DFT results

Crystal, Space group, System, Functional, Remark, Result
monoclinic As7 C1 Cu4 La1 O32 Sr7, Pm, -, r2SCAN+U, -, net magnetic moment μ 0.0 μB/atom
(110)-oriented monoclinic B1 C16 Si15 surface, Cm, -, r²SCAN, may be polar, surface formation energy 2.6 J/m^2
tetragonal Cs1 Ga3 Ir4, P4/mmm, -, r2SCAN+rVV10, -, volume 21 Å³ per atom
cubic Ni2 O1 Zr4, Fd-3m, -, "a learned potential, on slabs that it relaxed and DFT didn't", -, "mean surface energy γ of the equilibrium morphology (slabs relaxed by ML force field, not by DFT) 2.17 J/m^2; relative area of the predominant {hkl} family on the equilibrium crystal shape (ECS), from MLIP-optimized slabs without DFT reoptimization 36 %; flatness of the equilibrium crystal shape from slabs relaxed with a machine-learning potential rather than DFT 1; elongation of the equilibrium crystal shape from slabs relaxed with a machine-learned potential rather than DFT 1; sphericity of the equilibrium crystal shape from slabs relaxed with a machine-learning potential rather than DFT 0.99"
(110)-oriented Cr3Si-type Mo3Pt surface, -, -, r²SCAN, -, electron work function 4.2 eV
tetragonal Cu1 K2 P2 Sc1, P-4m2, -, HSE06, -, theoretical smallest valence-to-conduction band separation at the same k-point 2.20 eV
tetragonal As8 Ca1 Co3 O16, P-4b2, -, r2SCAN+U, -, G-modulus 23 GPa; elastic modulus 62 GPa
(013)-oriented orthorhombic Mg1 Na2 O2 surface, Immm, -, r²SCAN, -, surface formation energy 0.6 J/m^2
ScTiN2, Fd-3m, -, r²SCAN, -, mass density 4.87 g/cm3; formation energy with respect to competing phases -2 meV per atom; cohesive energy Ec 6.63 eV atom⁻¹; density of states at the Fermi level 0.30 per eV per atom
monoclinic As4 Ge1 Li1 Si3, P2/m, -, r2SCAN+rVV10, -, volume 23 Å³ per atom
tetragonal Fe2 Ir2 Mg1, P4/nmm, -, r²SCAN, -, mass density 11.93 g/cm3; formation energy with respect to competing phases 55 meV per atom; cohesive energy Ec 5.27 eV atom⁻¹; density of states at the Fermi level 0.42 per eV per atom
hexagonal Al2 Pt3 Th1, P6/mmm, neutral V_Pt, r²SCAN, -, M_tot(with vacancy) − M_tot(pristine) 0.00 Bohr magnetons
orthorhombic Hf1 N3 Ta1, Pnma, -, r²SCAN, -, compression modulus 293 GPa
monoclinic Cd1 O2 Rb2, C2/c, -, r²SCAN, -, enthalpy of formation -1.2 eV atom⁻¹
hexagonal S1 V1, P6_3/mmc, -, HSE06, -, theoretical band gap Eg 2.7 eV
monoclinic B5 Ba1 Na1 O9, P2_1/c, -, r²SCAN, -, net magnetic moment μ 0.0 μB/atom